First-principles data

Compound	Space group	Method	Result
Mg2Zn2Mo5N9	P-6m2	r2SCAN	energy above the lowest-energy combination of other phases 34 meV per atom; density of states at the Fermi energy 0.14 per eV per atom
CsKAu2	Fm-3m	r2SCAN	D_calc 6.68 g/cm³; energy above the lowest-energy combination of other phases 51 meV per atom; E_coh per atom 2.40 eV per atom
LiPt2Cu	Pmm2	r2SCAN	resistivity ρ at 300 K 5.5 μΩ cm
NaVMoO6	P-1	HSE06	calculated bandgap energy 4.40 eV
Li4PdPt3H4	P4/mmm	phonons alone in r2SCAN, at 300 K	electron MFP at 300 K from r²SCAN 26.8 nm
CuAlSi2As4	I-42m	r2SCAN	calculated bandgap energy 0.29 eV
KGaSnO4	Pmc21	r2SCAN	total magnetic moment per atom 0.00 μB per atom
LiAu2PS4	I222	r2SCAN+D4	D_calc 5.59 g/cm³; energy above the lowest-energy combination of other phases 8 meV per atom